In experiments on Bi2O3 (P-421c), the density is 9.14 g/cm³ (β, tetragonal). In experiments on Bi2O3 (P21/c), the cohesive energy is 3.61 eV per atom (heats of formation). GGA-PBE predicts that β-bismuth trioxide has a ρ of 8.25 g/cm³, an energy above the convex hull of competing phases of 16 meV/atom and an E_coh of 4.06 eV per atom.